DFT results

## Zr3S4Te2 (space group P-3m1, No. 164), under biaxial strain of +1% in the (0001) plane
r2SCAN-L results
calculated electronic band gap: 0.00 eV

## YOs2Si2 (space group I4/mmm)
PET-OMAD-S (machine-learned potential) results
isotropic shear modulus μ (Hill approximation): 78.24 GPa
Hill Young's modulus EH: 201.6 GPa
Poisson's ratio from the Hill-averaged bulk and shear moduli: 0.288
speed of sound (longitudinal, polycrystalline): 4.971 km/s
isotropic aggregate VS: 2.712 km/s
Debye temperature from elastic constants: 354.4 K

## ordered AlP0.6As0.4 (space group C2, No. 5)
r²SCAN results
mean Al-site bond distance (CN = 4): 2.407 angstrom

## LaIr3Pt2 (space group P6/mmm)
TM results
cell volume per atom: 17.8 Å³/atom